DFT results

Compound & System & Theory & Remark & Result \\
\hline
organosilicate glass (SiCOH) with CH3/Si = 2/3 (Si$_{27}$C$_{18}$O$_{45}$H$_{54}$ model) & one Xe atom, closest guest–host pair Xe···H at 2.91 Å, in one cell's bottleneck centred 2.39 Å from the nearest atom of the glass without the guest & rev-vdW-DF2 on r²SCAN+rVV10 geometries & not checked against measurements; the glass is a bond-switching model & overall permeation barrier along the optimal minimum-energy path (MEP) through the glass, referenced to the isolated gas species 0.51 eV; energy barrier for diffusion along the easiest path through the glass (highest point minus lowest-energy site) 0.69 eV \\
amorphous SiO$_{2}$ (densified) & one NO molecule, in the ring of 8 Si and 8 O forming one cell's limiting constriction, whose centre lies 1.68 Å from the nearest atom of the undistorted network, shortest contact 2.36 Å for N···O & PBE0-D3(BJ) on r²SCAN+rVV10 geometries & not checked against measurements; the glass is a bond-switching model; the search can miss sites where the gas takes an electron or reacts; a lower path may be missing & overall permeation barrier along the optimal minimum-energy path (MEP) through the glass, referenced to the isolated gas species 1.48 eV; energy barrier for diffusion along the easiest path through the glass (highest point minus lowest-energy site) 1.66 eV \\
FSG dielectric (SiOF) with [F] = 7 at.% (Si$_{36}$F$_{8}$O$_{68}$) & one Cl2 molecule, in the ring of 9 Si and 9 O forming one cell's limiting constriction, whose centre lies 2.36 Å from the nearest atom of the undistorted network, shortest contact 2.72 Å for Cl···O & PBE0-D3(BJ) on r²SCAN+rVV10 geometries & not checked against measurements; the glass is a bond-switching model & overall permeation barrier along the optimal minimum-energy path (MEP) through the glass, referenced to the isolated gas species 1.03 eV; energy barrier for diffusion along the easiest path through the glass (highest point minus lowest-energy site) 1.43 eV \\
SiOCN glass (H atomic fraction 11%, model stoichiometry Si$_{40}$O$_{40}$N$_{18}$C$_{10}$H$_{14}$) & one CO2 molecule, at one cell's bottleneck, in a ring of 11 Si, 1 C, 3 N and 7 O atoms, centred 2.17 Å from the nearest atom of the undisturbed glass, closest contact C to H 2.32 Å & rev-vdW-DF2 on r²SCAN+rVV10 geometries & not checked against measurements; the glass is a bond-switching model; for the intact gas, which may also react with the glass & overall permeation barrier along the optimal minimum-energy path (MEP) through the glass, referenced to the isolated gas species 0.14 eV; energy barrier for diffusion along the easiest path through the glass (highest point minus lowest-energy site) 0.58 eV \\
carbon-doped oxide (SiCOH) with one CH3 per Si (amorphous Si$_{22}$C$_{22}$O$_{33}$H$_{66}$ model) & one H2O molecule, closest guest–host pair H···O at 2.10 Å, in one cell's bottleneck centred 1.41 Å from the nearest atom of the glass without the guest & rev-vdW-DF2 on r²SCAN+rVV10 geometries & not checked against measurements; the glass is a bond-switching model & overall permeation barrier along the optimal minimum-energy path (MEP) through the glass, referenced to the isolated gas species 0.15 eV; energy barrier for diffusion along the easiest path through the glass (highest point minus lowest-energy site) 0.55 eV \\
amorphous TiO2 & one Ar atom & r²SCAN+rVV10 & not checked against measurements; a learned potential made the glass; in some cells the gas only turns or shifts at the saddle, or the barrier is only a lower bound for its path, or a lower path may be missing, or what the saddle joins is unconfirmed, or the top is approximate, as no saddle converged & median permeation barrier over 5 cells (highest point on the lowest-barrier path through the glass, relative to the free gas) 4.00 eV; E$_{perm}$ incl. ZPE (top of easiest path through the glass vs. free gas, median of 5 cells) 4.03 eV; median diffusion barrier over 5 cells (highest point on the lowest-barrier path through the glass, relative to the lowest-energy site) 3.24 eV; E$_{diff}$ incl. ZPE (top of easiest path through the glass vs. lowest site, median of 5 cells) 3.25 eV \\
amorphous silicon oxycarbide with 9% C and no H (modelled as Si42C10O64) & one He atom, at one cell's bottleneck, in a ring of 12 Si, 1 C and 11 O atoms, centred 2.86 Å from the nearest atom of the undisturbed glass, closest contact He to O 2.87 Å & PBE0-D3(BJ) on r²SCAN+rVV10 geometries & not checked against measurements; the glass is a bond-switching model; the top is approximate, as no saddle converged & overall permeation barrier along the optimal minimum-energy path (MEP) through the glass, referenced to the isolated gas species -0.03 eV; energy barrier for diffusion along the easiest path through the glass (highest point minus lowest-energy site) 0.01 eV \\
hydrogen-containing amorphous carbon (36 at.% H, cell formula C$_{96}$H$_{54}$) & one CH4 molecule, one simulation cell's bottleneck, ring of 28 C atoms, centered 1.35 Å from the closest atom of the pristine glass, closest contact H···H = 1.75 Å & rev-vdW-DF2 on r²SCAN+rVV10 geometries & not checked against measurements; the glass is a bond-switching model & overall permeation barrier along the optimal minimum-energy path (MEP) through the glass, referenced to the isolated gas species 2.46 eV; energy barrier for diffusion along the easiest path through the glass (highest point minus lowest-energy site) 1.99 eV \\
hydrogenated amorphous silicon, with 10% H (modelled as H12Si108) & one HF molecule & r²SCAN on r²SCAN+rVV10 geometries & not checked against measurements; a learned potential made the glass; for the intact gas, which may also react with the glass; in some cells a lower path may be missing, or another electronic state may be lower, or one of the path's saddles is unconfirmed, so the barrier may be too low & median permeation barrier over 5 cells (highest point on the lowest-barrier path through the glass, relative to the free gas) 2.49 eV; median diffusion barrier over 5 cells (highest point on the lowest-barrier path through the glass, relative to the lowest-energy site) 2.71 eV \\
amorphous hydrogenated silicon carbonitride (a-SiCN:H) containing 39 at.% hydrogen (Si$_{36}$N$_{22}$C$_{28}$H$_{54}$ model) & one Kr atom, one cell's bottleneck, 13 Si/10 C/3 N ring, center 1.66 Å from nearest pristine-glass atom, min. contact 2.51 Å (Kr–H) & r²SCAN+rVV10 & not checked against measurements; the glass is a bond-switching model & overall permeation barrier along the optimal minimum-energy path (MEP) through the glass, referenced to the isolated gas species 0.92 eV; energy barrier for diffusion along the easiest path through the glass (highest point minus lowest-energy site) 1.18 eV; ΔZPE (permeation barrier) 0.02 eV \\
amorphous phase of Nb$_{2}$O$_{5}$ & one Ar atom & r²SCAN+rVV10 & not checked against measurements; a learned potential made the glass; in some cells the top is approximate, as no saddle converged & median permeation barrier over 5 cells (highest point on the lowest-barrier path through the glass, relative to the free gas) 2.29 eV; E$_{perm}$ incl. ZPE (top of easiest path through the glass vs. free gas, median of 5 cells) 2.32 eV; median diffusion barrier over 5 cells (highest point on the lowest-barrier path through the glass, relative to the lowest-energy site) 2.17 eV; E$_{diff}$ incl. ZPE (top of easiest path through the glass vs. lowest site, median of 5 cells) 2.17 eV \\
Si$_{32}$C$_{16}$O$_{48}$H$_{32}$ model of organosilicate glass (SiCOH) in which one bridge in four is CH$_{2}$ & one He atom, closest guest–host pair He···H at 2.03 Å, in one cell's bottleneck centred 1.88 Å from the nearest atom of the glass without the guest & PBE0-D3(BJ) on r²SCAN+rVV10 geometries & not checked against measurements; the glass is a bond-switching model & overall permeation barrier along the optimal minimum-energy path (MEP) through the glass, referenced to the isolated gas species 0.05 eV; energy barrier for diffusion along the easiest path through the glass (highest point minus lowest-energy site) 0.08 eV \\
amorphous SiOₓ with x = 1.5 (modelled as Si44O66) & one H2O molecule & r²SCAN+rVV10 & not checked against measurements; the glass is a bond-switching model & median permeation barrier over 5 cells (highest point on the lowest-barrier path through the glass, relative to the free gas) 0.22 eV; E$_{perm}$ incl. ZPE (top of easiest path through the glass vs. free gas, median of 5 cells) 0.34 eV; median diffusion barrier over 5 cells (highest point on the lowest-barrier path through the glass, relative to the lowest-energy site) 0.89 eV; E$_{diff}$ incl. ZPE (top of easiest path through the glass vs. lowest site, median of 5 cells) 0.91 eV \\
SiBCN glass (H atomic fraction 8%, model stoichiometry Si$_{28}$B$_{24}$N$_{54}$C$_{8}$H$_{10}$) & one HF molecule, closest guest–host pair H···C at 1.97 Å, in one cell's bottleneck centred 2.46 Å from the nearest atom of the glass without the guest & r²SCAN on r²SCAN+rVV10 geometries & not checked against measurements; the glass is a bond-switching model; for the intact gas, which may also react with the glass; the gas reacts beyond the saddle & overall permeation barrier along the optimal minimum-energy path (MEP) through the glass, referenced to the isolated gas species 0.03 eV; energy barrier for diffusion along the easiest path through the glass (highest point minus lowest-energy site) 0.74 eV \\
amorphous phase of Ta$_{2}$O$_{5}$ & one He atom, in the ring of 7 Ta and 7 O forming one cell's limiting constriction, whose centre lies 1.73 Å from the nearest atom of the undistorted network, shortest contact 2.09 Å for He···O & r²SCAN on r²SCAN+rVV10 geometries & not checked against measurements; a learned potential made the glass & overall permeation barrier along the optimal minimum-energy path (MEP) through the glass, referenced to the isolated gas species 0.87 eV; energy barrier for diffusion along the easiest path through the glass (highest point minus lowest-energy site) 0.82 eV \\
glassy phosphosilicate network of composition Si$_{32}$P$_{4}$O$_{74}$ with 0.125 P atoms per Si & one Xe atom, at the bottleneck of one simulation cell, within a ring of 11 Si, 1 P and 12 O, centered 2.09 Å from the nearest atom of the unperturbed glass, shortest contact Xe···O 2.76 Å & PBE0-D3(BJ) on r²SCAN+rVV10 geometries & not checked against measurements; the glass is a bond-switching model & overall permeation barrier along the optimal minimum-energy path (MEP) through the glass, referenced to the isolated gas species 1.95 eV; energy barrier for diffusion along the easiest path through the glass (highest point minus lowest-energy site) 2.32 eV \\